formula  space group  system  theory  remark  result
hydroxylated α-cristobalite SiO2(101) (single silanols, 4.9 OH/nm²)  -  C atom (in a molecule with no bond to the surface; bonded to 3 H and C) of intact adsorbed butanal, at a coverage of 0.61/nm²  r2SCAN on r2SCAN+rVV10 geometries  at best metastable, as a reacted form is lower  Bader charge of C (ground state) 0.00 e; Bader charge of C (with the core hole, counting its charge) -1.10 e; adsorbate's gain of Bader electrons with the core hole (which overstates the charge transfer) 0.05
bare Co(0001)  -  C atom (bonded to H and 2 O) of intact adsorbed HCOOH, coverage 1.19 per nm²  r2SCAN on r2SCAN+rVV10 geometries  -  Bader charge of C (ground state) 1.61 e; Bader charge of C (with the core hole, counting its charge) 0.37 e; local spin moment of C (ground state) -0.02 μB; local spin moment of C (with the core hole) 0.33 μB; adsorbate's gain of Bader electrons with the core hole (which overstates the charge transfer) 0.99
gaseous ethylene glycol  -  C atom (bonded to 2 H, O and C; one of 2 alike), single molecule in vacuum  r2SCAN on r2SCAN+rVV10 geometries  -  Bader charge of C (ground state) 0.53 e; Bader charge of C (with the core hole, counting its charge) -0.56 e; range of the initial-state C 1s shifts over the like atoms (highest less lowest) 0.21 eV
Si(100)-(2×1), with one Cl on each dimer atom  -  C atom (in CF2; bonded to 2 F, and to 2 Si of the surface) of reacted CF2 (inserted into a surface Si-Si bond), coverage 0.85 per nm²  r2SCAN on r2SCAN+rVV10 geometries  other products may be lower  Bader charge of C (ground state) -0.05 e; Bader charge of C (with the core hole, counting its charge) -0.28 e; adsorbate's gain of Bader electrons with the core hole (which overstates the charge transfer) 0.52
bare (0001)-oriented ruthenium surface  -  C atom (in C2H3O; bonded to 3 H and C) of reacted MeCHO (split into C2H3O (on Ru) and H (on Ru)), at a coverage of 0.99/nm²  r2SCAN on r2SCAN+rVV10 geometries  other products may be lower  Bader charge of C (ground state) -0.03 e; Bader charge of C (with the core hole, counting its charge) -1.13 e; adsorbate's gain of Bader electrons with the core hole (which overstates the charge transfer) 0.58
bare Mo(110)  -  C atom (bonded to H and 2 C, and to Mo of the surface; C-C 1.43 to 1.45 Å, C-surface Mo 2.55 Å; one of 3 alike) of intact adsorbed benzene, coverage 0.89 per nm²  r2SCAN on r2SCAN+rVV10 geometries  -  Bader charge of C (ground state) -0.27 e; Bader charge of C (with the core hole, counting its charge) -1.25 e; adsorbate's gain of Bader electrons with the core hole (which overstates the charge transfer) 0.83
clean Si-Co-Si trilayer-terminated CoSi2(111)  -  C atom (bonded to F and 2 C; one of 2 alike) of intact adsorbed hexafluorobutadiene, at a coverage of 0.91/nm²  r2SCAN on r2SCAN+rVV10 geometries  at best metastable, as a reacted form is lower  Bader charge of C (ground state) 0.59 e; Bader charge of C (with the core hole, counting its charge) -0.49 e; adsorbate's gain of Bader electrons with the core hole (which overstates the charge transfer) 0.62
HfO2(-111) (monoclinic, clean surface)  -  C atom (bonded to 3 H and N; one of 4 alike) of intact adsorbed Hf(NEtMe)4, at a coverage of 0.76/nm²  r2SCAN on r2SCAN+rVV10 geometries  -  Bader charge of C (ground state) 0.37 e; Bader charge of C (with the core hole, counting its charge) -0.77 e; adsorbate's gain of Bader electrons with the core hole (which overstates the charge transfer) 0.15; range of the initial-state C 1s shifts over the like atoms (highest less lowest) 0.19 eV
Ir(111)-(2×2)-O (θ = 1/4, fcc sites)  -  C atom (bonded to H and 2 C, and to O of the surface) of intact adsorbed benzene, at a coverage of 0.98/nm²  r2SCAN on r2SCAN+rVV10 geometries  a bond of the surface opens  Bader charge of C (ground state) 0.63 e; Bader charge of C (with the core hole, counting its charge) -0.53 e; adsorbate's gain of Bader electrons with the core hole (which overstates the charge transfer) 1.13
TiN(111) with a complete O monolayer at the would-be N positions and 1/3 ML of H bound to O  -  C atom (bonded to 3 H and Al; one of 3 alike) of intact adsorbed AlMe3, at a coverage of 1.08/nm²  r2SCAN on r2SCAN+rVV10 geometries  an idealized termination; the hole is probably overscreened in this small cell  Bader charge of C (with the core hole, counting its charge) -1.34 e; adsorbate's gain of Bader electrons with the core hole (which overstates the charge transfer) 0.18
a-Al2O3 with OH coverage of 7.2 nm⁻²  -  C atom (bonded to H and 2 C; one of 4 alike) of intact adsorbed benzotriazole, at a coverage of 0.90/nm²  r2SCAN on r2SCAN+rVV10 geometries  one small patch, and a learned potential made the glass; the surface is metastable, as it has a lower form  Bader charge of C (ground state) 0.08 e; Bader charge of C (with the core hole, counting its charge) -1.21 e; adsorbate's gain of Bader electrons with the core hole (which overstates the charge transfer) 0.09; range of the initial-state C 1s shifts over the like atoms (highest less lowest) 0.20 eV
bare (111)-oriented rhodium surface  -  C atom (bonded to 3 H and Si; C-Si 1.87 Å; one of 3 alike) of intact adsorbed SiMe4, at a coverage of 1.01/nm²  r2SCAN on r2SCAN+rVV10 geometries  -  Bader charge of C (ground state) -0.74 e; range of the initial-state C 1s shifts over the like atoms (highest less lowest) 0.10 eV
bare (111)-oriented copper surface  -  C atom (bonded to 2 H and 2 C; one of 2 alike) of intact adsorbed BuSH, at a coverage of 1.14/nm²  r2SCAN on r2SCAN+rVV10 geometries  -  Bader charge of C (ground state) 0.05 e; range of the initial-state C 1s shifts over the like atoms (highest less lowest) 0.27 eV
gaseous tris(ethylcyclopentadienyl)yttrium (Y(EtCp)3)  -  C atom (bonded to 3 H and C; one of 3 alike), single molecule in vacuum  r2SCAN on r2SCAN+rVV10 geometries  -  Bader charge of C (ground state) 0.09 e; Bader charge of C (with the core hole, counting its charge) -1.09 e; range of the initial-state C 1s shifts over the like atoms (highest less lowest) 0.31 eV
cobalt monosilicide (CoSi)  P213  C interstitial, alternative low-energy interstitial position, C with 3 Co and 3 Si neighbours, 1.77 Å from the nearest Si site of the perfect lattice  r²SCAN  -  Bader charge of C -2.05 e; Bader volume of C 9.6 Å³
beta-silicon nitride  P63/m  substitutional C impurity at the N site next to a substitutional Al impurity at the Si site, charge 0, on the N site with 3 Si at 1.73 Å, atom: C with 1 N at 1.72 Å, 2 Si at 1.86 Å and 1 Al at 1.98 Å, part of the defect  r²SCAN  -  Bader charge of C (ground state) -1.80 e